Computed values

Task: estimate the HSE result for Au substituting for Zn in La2Zn2In3 (P21/m) (1 in 8) (remark: doubtful: the average over energy may be far from the value at the Fermi level itself, and can even change the other way).
Answer: density of states within about 0.4 eV of the Fermi level 0.373 states/eV per atom

Q: What does HSE give for Mo on the Ti site in Ti-Ta compound TiTa5 (P21/m) (1 out of 4)?
A: The density of states within about 0.4 eV of the Fermi level is 1.041 states/eV per atom.

Q: What does GGA-PBEsol give for Ni on the Cd site in B1 cadmium(II) selenide (1 out of 16)?
A: The density of states within about 0.4 eV of the Fermi level is 0.300 states/eV per atom.

Q: What does vdW-DF-cx give for the Cd-Zr-Sc-Bi compound Cd2ZrScBi2 (P-4m2)?
A: The density of states within about 0.4 eV of the Fermi level is 0.625 states/eV per atom.

Q: What does LDA give for the W-Mn-Ru compound WMn4Ru (F-43m) (remark: doubtful: the average over energy may be far from the value at the Fermi level itself, and can even change the other way)?
A: The density of states within about 0.4 eV of the Fermi level is 1.280 states/eV per atom.

Q: What does WC give for the Hf-Ti-V compound HfTiV10 (C2/m)?
A: The density of states within about 0.4 eV of the Fermi level is 1.599 states/eV per atom.

Q: What does vdW-DF-cx give for As2 Nb1 Se2 Ta1 (C2/c)?
A: The density of states within about 0.4 eV of the Fermi level is 0.624 states/eV per atom.

Q: What does r²SCAN give for Mn on the Ir site in MgIrGe (magnesium iridium germanide) (P4/nmm) (1 out of 8)?
A: The density of states within about 0.4 eV of the Fermi level is 0.350 states/eV per atom, the spin polarisation near the Fermi level is 3.16 %, the net spin moment of the cell is 2.753 μB and the largest spin moment on one atom is 3.316 μB.